ZnSiN2 (P3m1), neutral Zn vacancy, 36-atom cell | LDA (remark: doubtful) | M_tot per cell 0.220 μB | highest spin moment of any atom 0.021 μB
MgMnO3 ilmenite, neutral magnesium-on-manganese antisite defect (MgMn), supercell size: 40 atoms | r²SCAN | M_tot per cell 1.002 μB | highest spin moment of any atom 2.789 μB
tetragonal Ba3ZrSn2O9 (P4/mmm), neutral tin vacancy (VSn), supercell size: 30 atoms | PBE | M_tot per cell 3.999 μB | highest spin moment of any atom 0.506 μB
cubic calcium fluoride (CaF2) (Fm-3m), neutral calcium vacancy (VCa), supercell size: 48 atoms | LDA | M_tot per cell 2 μB | highest spin moment of any atom 0.176 μB
tetragonal zinc chromite (ZnCr2O4) (I4_1/amd), oxygen-site phosphorus (PO), 1/16 substitution | PBE | M_tot per cell 1 μB | highest spin moment of any atom 2.402 μB
CsGaS2-mC16, neutral cesium vacancy (VCs), supercell size: 32 atoms | r2SCAN+D3(BJ) (remark: doubtful) | M_tot per cell 0.913 μB
tetragonal Al3NAs2 (I-4m2), arsenic-site silicon (SiAs), 1/10 substitution | PBEsol (remark: doubtful) | M_tot per cell 0.361 μB | highest spin moment of any atom 0.046 μB
trigonal MgCdZnO3 (P3m1), zinc-site lithium (LiZn), 1/4 substitution | PBE+U | M_tot per cell 1 μB | highest spin moment of any atom 0.110 μB
HfZrSi2O8 (I-4m2), B substituting for Si (site 2 of 2), 25% B | LDA | M_tot per cell 1 μB | highest spin moment of any atom 0.133 μB
monoclinic GaAl2N3 (Cm), neutral nitrogen vacancy (VN) (site 3 of 6), supercell size: 36 atoms | r²SCAN | M_tot per cell 0.999 μB | highest spin moment of any atom 0.199 μB
scheelite SrWO4 (I41/a), Ta substituting for W, 1 in 4 | PBEsol (remark: doubtful: it relaxed to a cell whose proportions differ from the given one's by over 8%) | M_tot per cell 1 μB | highest spin moment of any atom 0.153 μB
monoclinic Zn2InAl3O8 (Cm), zinc-site lithium (LiZn) (site 2 of 2), 1/4 substitution | r2SCAN+D3(BJ)-ATM | M_tot per cell 1 μB | highest spin moment of any atom 0.176 μB
Zr2N2ClBr, zirconium-site vanadium (site 1 of 2) in a sheet, 1/8 substitution | PBE (remark: doubtful) | M_tot per cell 1 μB
trigonal Cu2InAlO4 (P-3m1), neutral copper-on-indium antisite defect (CuIn), supercell size: 32 atoms | PBEsol (remark: doubtful: the moment doesn't fit the electron count, so bands are partly filled on this k-mesh) | M_tot per cell 1.658 μB | highest spin moment of any atom 0.686 μB
rhombohedral KLaO2 (R-3m), lanthanum-site chromium (CrLa), 1/7 substitution | r²SCAN | M_tot per cell 2.999 μB | highest spin moment of any atom 2.902 μB
willemite-II silicon nitride (I-43d), nitrogen-site carbon (CN), 1/16 substitution | r²SCAN | M_tot per cell 1 μB | highest spin moment of any atom 0.384 μB
trigonal Al2AsSb (P3m1), neutral antimony-on-aluminum antisite defect (SbAl) (next to 1 As and 3 Sb), supercell size: 36 atoms | PBE+D4 (remark: doubtful) | M_tot per cell 0.248 μB | highest spin moment of any atom 0.068 μB
orthorhombic strontium stannate (SrSnO3) (Imma), oxygen-site nitrogen (NO) (3-fold site), 1/24 substitution | PBEsol | M_tot per cell 1.002 μB | highest spin moment of any atom 0.521 μB
PbSnS2 (Amm2), neutral S-on-Pb antisite, 24-atom cell | PBEsol (remark: doubtful: the moment doesn't fit the electron count, so bands are partly filled on this k-mesh) | M_tot per cell 1.036 μB | highest spin moment of any atom 0.309 μB
GaAlAs2 (P3m1), neutral Al vacancy (site 2 of 3), 48-atom cell | AM05 (remark: doubtful: the moment doesn't fit the electron count, so bands are partly filled on this k-mesh) | M_tot per cell 0.662 μB | highest spin moment of any atom 0.122 μB
stishovite (SiO2) (P42/mnm), N substituting for O, 25% N | WC | M_tot per cell 0.991 μB | highest spin moment of any atom 0.560 μB
rhombohedral Zn2SeTe (R3m), neutral zinc vacancy (VZn) (next to 1 Se and 3 Te), supercell size: 28 atoms | LDA (remark: doubtful) | M_tot per cell 0.000 μB
trigonal Mg3Cd3SeTe5 (P3m1), cadmium-site indium (InCd) (site 2 of 3), 11.1% In doping | HSEsol (remark: doubtful) | M_tot per cell 0.500 μB | highest spin moment of any atom 0.130 μB
LaTaO4 (C2/c), neutral Li interstitial, 24-atom cell | r²SCAN (remark: doubtful) | M_tot per cell 0.005 μB | highest spin moment of any atom 0.003 μB